Simulation summary

formula & space group & method & result \\
\hline
perovskite LuGaO3 & Pnma & HSE06 & electronic dielectric constant 4.01; frequency of the softest optical mode at the Brillouin-zone center 77 cm-1; top of the phonon spectrum at Γ with the LO–TO correction applied 682 cm-1 \\
H$_{6}$Na$_{2}$O$_{6}$Pt & R-3 & r2SCAN & electronic dielectric constant 3.11 \\
GeNa$_{2}$O$_{4}$Zn & Pc & r2SCAN & electronic dielectric constant 2.88 \\
HgO$_{4}$Tb$_{2}$ & C2/m & r2SCANh & electronic dielectric constant 4.21; frequency of the softest optical mode at the Brillouin-zone center 57 cm-1; top of the phonon spectrum at Γ with the LO–TO correction applied 734 cm-1 \\